Computed values

V2IrRh intermetallic [#65], 1/1 SL / vdW-DF-cx (remark: doubtful: it includes the strain energy of another functional's geometry) / E_form -0.5 eV per atom
Ta2Pd5Ir5 intermetallic [#10], 1/1 SL / LAK (remark: doubtful: it includes the strain energy of another functional's geometry) / E_form -0.2 eV per atom
CuAgCd10 intermetallic [#123], 2/2 SL / DFT (PBEsol) / E_form 0.0 eV per atom
AlGaSnBi2 intermetallic [#129], 1/1 SL / vdW-DF-cx / E_form 0.1 eV per atom
V3Cr3Sn2 intermetallic [#155], 1/1 SL / HSE06 hybrid DFT / E_form 0.4 eV per atom
Ta4ReWMnCr [#6], 2/2 SL / PET-OMat-S (machine-learned potential) / E_form -0.2 eV per atom
PtAuAg2 intermetallic [#166], 4/4 SL / MACE-MPA-0 (machine-learned potential) / E_form 0.0 eV per atom
ZrGeO4 [#65] / MACE-MPA-0 (machine-learned potential) / E_form -2.6 eV per atom